Simulation summary

Within AM05, a neutral Ni vacancy (V_Ni) in Fe5Co2Ni (I4/mmm, no. 139) (periodic cell with 32 atoms) is found to have a D(E) averaged from about 0.4 eV below to about 0.4 eV above EF of 0.831 states/eV per atom, a spin polarization P close to the Fermi level of -50.48 %, a net magnetic moment of the simulation cell (spin only) of 68.55 μB and a largest local spin magnetic moment μ_spin of 2.701 μB.